crystal & space group & system & theory & remark & work function [eV] \\
\hline
monoclinic Ru$_2$Co$_2$NiSi$_{10}$ & C2/m, #12 & (110) slab, 9.1 Å thick film & rMS-RPBEl & - & 4.72 \\
AgCuTeO & P4/nmm & (100) surface, 11.3 Å film & DFT (r2SCAN) & - & 5.02 \\
cubic Rh$_3$Ni & Pm-3m, #221 & (111) slab, 8.6 Å thick film & DFT (PBEsol) & - & 5.27 \\
hexagonal Hf$_4$AlC$_2$Te & P-6m2, #187 & (11-20) slab, 8.4 Å thick film & DFT (PBEsol) & - & 3.63 \\
monoclinic ZrTi$_2$Nb$_6$ & C2/m, #12 & (010) slab, 6.9 Å thick film & DFT (PBEsol) & - & 4.61 \\
orthorhombic PdAg$_2$ & Pnma, #62 & (001) slab, 4.5 Å thick film & HISS & - & 4.57 \\
La4YSn3 & I4/mcm & (101) surface, 11.1 Å film & DFT (r2SCAN) & - & 3.05 \\
MoCr & - & film with its surfaces parallel to the (010) planes, thickness ≈ 11 Å, indexed as {110} in the underlying cubic cell, Ta substituted for the outermost Cr & SOGGA & - & 5.03 \\
rhombohedral Pd$_5$Ni & R32, #155 & (10-10) slab, 4.0 Å thick film & GAM & - & 4.40 \\
tetragonal Fe$_2$MnGeN & I4/mcm, #140 & (100) slab, 5.1 Å thick film & vdW-DF2 & not the ground state & 4.60 \\
YAg2In & - & (110) film, about 10 Å thick & rev-vdW-DF2 & - & 4.07 \\
tetragonal TaAu$_2$Cu & P4/mmm, #123 & (110) slab, 6.2 Å thick film & DFT (r2SCAN) & - & 4.65 \\
hexagonal BaY$_3$Ru & P6$_3$/mmc, #194 & (10-10) slab, 20.2 Å thick film & DFT (r2SCAN) & - & 2.70 \\
tetragonal VCo$_3$Ga$_2$ & P4/mmm, #123 & (110) slab, 7.6 Å thick film & rev-vdW-DF2 & - & 4.81 \\
tetragonal V$_4$Al$_3$ & I4/mmm, #139 & (100) slab, 6.2 Å thick film & hybrid DFT (HSE06) & - & 3.44 \\
Hf$_6$Sb$_2$As & - & film with its surfaces parallel to the (10-10) planes, thickness: approx. 13 Å, indexing: ordered cell, substitution: Nb for outermost Hf & hybrid DFT (HSE06) & - & 4.04 \\
tetragonal AgCu$_9$ & P4/mmm, #123 & (110) slab, 7.3 Å thick film & DFT (PBEsol) & - & 4.71 \\
orthorhombic CoPt$_2$Cu$_4$ & Immm, #71 & (010) slab, 7.2 Å thick film & DFT (r2SCAN) & - & 4.79 \\
trigonal Fe$_2$CoNi$_3$ & P-3m1, #164 & (11-20) slab, 6.2 Å thick film & DFT (PBEsol) & - & 4.45 \\
rhombohedral Sc$_2$AsS & R-3m, #166 & (11-20) slab, 5.6 Å thick film & r2SCAN+D3(BJ)-ATM & - & 3.60 \\
orthorhombic AgCu$_6$ & Immm, #71 & (010) slab, 3.5 Å thick film & DFT (PBEsol) & - & 4.69 \\
tetragonal TaPt & P4/mmm, #123 & (101) slab, 9.2 Å thick film & MGGAC & - & 4.92 \\
RhNi3Si2 & Pmc21 & (010) surface, 20.7 Å film & HISS & doubtful & 4.69 \\
orthorhombic NbRu$_2$NiAl$_2$ & Amm2, #38 & (010) slab, 4.2 Å thick film & DFT (PBEsol) & - & 4.67 \\
tetragonal YScSi & I4/mmm, #139 & (100) slab, 4.2 Å thick film & DFT (r2SCAN) & - & 3.10 \\
ScHf2N3 & P-3m1 & (10-10) surface, 13.7 Å film & DFT (PBEsol) & - & 4.18 \\
Ba2Cu2BiS5 & C2/m & (010) surface, 4.0 Å film & hybrid DFT (HSE06) & - & 4.59 \\
Bi$_2$SbGaTe$_6$ & - & arsenic substituting for tellurium (As$_\text{Te}$) (site 5 of 6) in a sheet, 1-in-12 replacement & hybrid DFT (HSE06) & - & 5.40 \\
trigonal Mo$_3$RuCo$_2$Si$_3$ & P3m1, #156 & (11-20) slab, 5.9 Å thick film & hybrid DFT (HSE06) & - & 4.37 \\
HfNb$_2$Ge & - & film with its surfaces parallel to the (001) planes, thickness: approx. 8 Å, indexing: ordered cell, substitution: V for outermost Nb & DFT (r2SCAN) & - & 4.16 \\
AuAg4 & I4/mmm & (001) surface, 10.3 Å film & DFT (r2SCAN) & doubtful & 4.10 \\
tetragonal MgHf$_2$Zr & P4mm, #99 & (110) slab, 4.4 Å thick film & SCAN+rVV10 & - & 3.77 \\